DFT results

Crystal, Case, Functional, Remark, Result
the aqueous reaction H2O2 + Si(OH)(SiH3)3 → Si(OH)(OOH)(SiH3)2 + SiH4, "undissociated molecules at 1 mol/L in pure water, no explicit solvent", PBE0-D3(BJ)/SMD//B3LYP-D4, checked against only a few measurements, Gibbs free energy of reaction at 25 °C -59.3 kJ/mol
HF + Si2H6 reaction yielding SiH3F + SiH4 in water, "undissociated solutes at 1 mol L⁻¹ in pure water, no explicit solvent molecules", ωB97M-V/C-PCM//B3LYP-D4, checked against only a few measurements, Gibbs free energy of reaction at 25 °C -117.5 kJ/mol
the aqueous reaction NH3 + Al(OH)2(OAl(OH)2(H2O))(H2O) → Al(OH)2(NH2)(H2O) + Al(OH)3(H2O), "undissociated molecules at 1 mol/L in pure water, no explicit solvent", r2SCAN-D4/SMD//B3LYP-D4, checked against only a few measurements, Gibbs free energy of reaction at 25 °C 16.5 kJ/mol
reaction in water with HF and P(O)(OH)2(OP(O)(OH)2) as reactants and P(O)F(OH)2 and H3PO4 as products, "undissociated solutes at 1 mol L⁻¹ in pure water, no explicit solvent molecules", ωB97M-V/C-PCM//B3LYP-D4, checked against only a few measurements, Gibbs free energy of reaction at 25 °C -29.7 kJ/mol
formation of GaF(OH)2(H2O) and Zn(OH)2(H2O)2 from HF and Zn(OH)(OGa(OH)2(H2O))(H2O)2 in aqueous solution, "undissociated solutes at 1 mol L⁻¹ in pure water, no explicit solvent molecules", ωB97M-V/C-PCM//B3LYP-D4, checked against only a few measurements, Gibbs free energy of reaction at 25 °C 46.2 kJ/mol
formation of Si(OH)4 and Y(OH)3(H2O) from H2O and Y(OH)2(OSi(OH)3)(H2O) in aqueous solution, "undissociated solutes at 1 mol L⁻¹ in pure water, no explicit solvent molecules", LC-ωPBE-D3(BJ)/SMD//B3LYP-D4, checked against only a few measurements, Gibbs free energy of reaction at 25 °C 27.3 kJ/mol
aqueous reaction H2O + Y(OH)2(OY(OH)2(H2O))(H2O) → Y(OH)3(H2O) + Y(OH)3(H2O), "undissociated solutes at 1 mol L⁻¹ in pure water, no explicit solvent molecules", ωB97M-V/C-PCM//B3LYP-D4, checked against only a few measurements, Gibbs free energy of reaction at 25 °C 52.4 kJ/mol
the aqueous reaction HCl + Ge(OH)3(NHGe(OH)3) → Ge(OH)3(NH2) + GeCl(OH)3, "undissociated molecules at 1 mol/L in pure water, no explicit solvent", r2SCAN-D4/SMD//B3LYP-D4, checked against only a few measurements, Gibbs free energy of reaction at 25 °C -52.7 kJ/mol
reaction of [BF2(OH)2]⁻ with HF in water to give [BF3(OH)]⁻ and H2O, "undissociated solutes at 1 mol L⁻¹ in pure water, no explicit solvent molecules", PBE0-D3(BJ)/SMD//B3LYP-D4, "ωB97M-V favors borates' fluorination far too much, to judge by measurements; the continuum hydrates HF too weakly", Gibbs free energy of reaction at 25 °C -51.0 kJ/mol
aqueous-phase process SiF3(NH2) + H3PO4 → NH3 + SiF3(OP(O)(OH)2), "undissociated solutes at 1 mol L⁻¹ in pure water, no explicit solvent molecules", ωB97M-V/SMD//B3LYP-D4, checked against only a few measurements, Gibbs free energy of reaction at 25 °C -6.7 kJ/mol; electronic reaction energy -15.2 kJ/mol
reaction in water with HF and Zr(OH)3(OSi(OH)3) as reactants and Si(OH)4 and ZrF(OH)3 as products, "undissociated solutes at 1 mol L⁻¹ in pure water, no explicit solvent molecules", ωB97M-V/SMD//B3LYP-D4, checked against only a few measurements; the continuum hydrates HF too weakly, Gibbs free energy of reaction at 25 °C -42.5 kJ/mol; electronic reaction energy -33.7 kJ/mol
HCl + Ge(OH)2(OGeH3)2 reaction yielding GeH3(OH) + GeCl(OH)2(OGeH3) in water, "undissociated solutes at 1 mol L⁻¹ in pure water, no explicit solvent molecules", DLPNO-CCSD(T)/CBS//B3LYP-D4 plus ωB97M-V/SMD solvation, checked against only a few measurements, Gibbs free energy of reaction at 25 °C -28.2 kJ/mol